Task: estimate the BEEF-vdW result for AgBa₂PF₂ [P6₃/mmc, hexagonal].
Answer: magnetic moment per atom 0.00 Bohr magnetons per atom

Q: What does r2SCAN meta-GGA give for NaCaBi [P6₃/mmc, hexagonal]?
A: The magnetic moment per atom is 0.00 Bohr magnetons per atom.

Task: estimate the r2SCAN+rVV10 result for Li₁₁Si₆As₅Te₂₂ [C2, monoclinic].
Answer: magnetic moment per atom 0.00 Bohr magnetons per atom

Q: What does PBE0 give for tantalum oxide phosphate (TaO(PO₄)) [P4/nmm, tetragonal]?
A: The magnetic moment per atom is 0.00 Bohr magnetons per atom.

Q: What does r2SCAN meta-GGA give for ScTiH₃ [P4/nmm, tetragonal] (remark: the magnetic order is undecided)?
A: The magnetic moment per atom is 0.00 Bohr magnetons per atom.

Task: estimate the r2SCAN meta-GGA result for PrPd₄Ag₅ [P4/mmm, tetragonal] (remark: 4f moments left out).
Answer: magnetic moment per atom 0.00 Bohr magnetons per atom

Task: estimate the rev-vdW-DF2 result for SnP₂Se₆ [R3, rhombohedral].
Answer: magnetic moment per atom 0.00 Bohr magnetons per atom

Q: What does r2SCAN+rVV10 give for TaNb₄Sb₂Te₂ [C2/m, monoclinic]?
A: The magnetic moment per atom is 0.00 Bohr magnetons per atom.

Task: estimate the r2SCAN meta-GGA result for ZrTaC₂ [R3̄m, rhombohedral].
Answer: magnetic moment per atom 0.00 Bohr magnetons per atom

Task: estimate the vdW-DF-cx result for BiAsO4 [Cmcm].
Answer: magnetic moment per atom 0.00 Bohr magnetons per atom

Q: What does r2SCAN+rVV10 give for KCdSb [P6₃/mmc, hexagonal]?
A: The magnetic moment per atom is 0.00 Bohr magnetons per atom.

Task: estimate the r2SCAN meta-GGA result for SrIr₂Ga₂ [I4/mmm, tetragonal].
Answer: magnetic moment per atom 0.00 Bohr magnetons per atom

Q: What does r2SCAN+rVV10 give for Na₂PtI₆ [P3̄1m, trigonal]?
A: The magnetic moment per atom is 0.00 Bohr magnetons per atom.

Task: estimate the r2SCAN+rVV10 result for Si₇AsH₇ [P1, triclinic].
Answer: magnetic moment per atom 0.00 Bohr magnetons per atom

Task: estimate the rev-vdW-DF2 result for SrPtN [P4₂/mmc, tetragonal].
Answer: magnetic moment per atom 0.00 Bohr magnetons per atom

Q: What does r2SCAN meta-GGA give for AcScS₃ [Pnma, orthorhombic]?
A: The magnetic moment per atom is 0.00 Bohr magnetons per atom.

Task: estimate the r2SCAN+rVV10 result for CsLa2CuSe4 [Cmcm].
Answer: magnetic moment per atom 0.00 Bohr magnetons per atom

Task: estimate the HSE06 hybrid DFT result for InTiSbO₆ [P4₂nm, tetragonal].
Answer: magnetic moment per atom 0.00 Bohr magnetons per atom

Task: estimate the r2SCAN meta-GGA result for Ag₂ZrTeO₆ [R3̄, rhombohedral].
Answer: magnetic moment per atom 0.00 Bohr magnetons per atom

Q: What does r2SCAN meta-GGA give for MgGa₂ [Imma, orthorhombic]?
A: The magnetic moment per atom is 0.00 Bohr magnetons per atom.

Q: What does r2SCAN meta-GGA give for SrCu₂GeS₄ [I222, orthorhombic]?
A: The magnetic moment per atom is 0.00 Bohr magnetons per atom.

Q: What does r2SCAN+rVV10 give for RbLi₃TiSe₄ [P4̄3m, cubic]?
A: The magnetic moment per atom is 0.00 Bohr magnetons per atom.

Q: What does r2SCAN+D4 give for Hg(NH2)Br [Pmma]?
A: The magnetic moment per atom is 0.00 Bohr magnetons per atom.

Task: estimate the r2SCAN meta-GGA result for CuTaO2F2 [Cmcm].
Answer: magnetic moment per atom 0.00 Bohr magnetons per atom

Task: estimate the DFT (PBE) result for ZrCu₄Sn [F4̄3m, cubic].
Answer: magnetic moment per atom 0.00 Bohr magnetons per atom

Q: What does r2SCAN meta-GGA give for geikielite (magnesium metatitanate)?
A: The magnetic moment per atom is 0.00 Bohr magnetons per atom.

Task: estimate the r2SCAN meta-GGA result for RuZn [P4/nmm, tetragonal].
Answer: magnetic moment per atom 0.00 Bohr magnetons per atom

Task: estimate the r2SCAN+rVV10 result for barium selenite (BaSeO₃) [P2₁/m, monoclinic].
Answer: magnetic moment per atom 0.00 Bohr magnetons per atom

Task: estimate the r2SCAN meta-GGA result for LuPd₂Cd [P4/mmm, tetragonal].
Answer: magnetic moment per atom 0.00 Bohr magnetons per atom

Task: estimate the r2SCAN meta-GGA result for Pd₃Ga₅Si [Imm2, orthorhombic].
Answer: magnetic moment per atom 0.00 Bohr magnetons per atom

Q: What does r2SCAN meta-GGA give for tribasic sodium phosphate (Na₃PO₄) [Cc, monoclinic]?
A: The magnetic moment per atom is 0.00 Bohr magnetons per atom.

Q: What does r2SCAN+rVV10 give for TaNCl [R3̄m, rhombohedral]?
A: The magnetic moment per atom is 0.00 Bohr magnetons per atom.